Calculated properties

compound	system	functional	remark	result
OH-terminated amorphous HfO2 (6.7 OH nm⁻²)	reaction [C4H9S]* + HfCpCl3 → Cl* + [C4H9S]Hf(C5H5)Cl2 (HfCpCl3 = trichloro(cyclopentadienyl)hafnium) at a full inhibitor layer of butanethiol (bound by BuSH + OH* → C4H9S* + H2O; 3.3 per nm²), 1.19 nm² cell, gas at 10 Pa	transition-state theory on ωB97M-V//r2SCAN+rVV10	not checked against measurements; from a constrained structure, not a true saddle; one patch of a glass that a learned potential made; the constraint may raise the top; the products lie above the transition state; with estimated vibrations	Arrhenius activation energy of the reaction from the adsorbed state (250 °C) 1.13 eV; log10 of the rate constant of the reaction from the adsorbed state in s⁻¹ (250 °C) 2.2; log10 of the reaction probability per collision (250 °C) -1.6
SiO2(101) (α-cristobalite, 4.9 single SiOH/nm²)	reaction Ru(tmm)(CO)3 → Ru(tmm)(CO)2* + CO (Ru(tmm)(CO)3 = tricarbonyl(trimethylenemethane)ruthenium), 1.63 nm² cell, gas at 10 Pa	transition-state theory on rev-vdW-DF2//r2SCAN+rVV10	this method missed its lab check on sticking probabilities; a lower path may exist	Arrhenius activation energy of the reaction from the adsorbed state (250 °C) 1.66 eV; log10 of the rate constant of the reaction from the adsorbed state in s⁻¹ (250 °C) -3.2; log10 of the reverse rate constant in s⁻¹ (250 °C) 10.6; log10 of the reaction probability per collision (250 °C) -16.3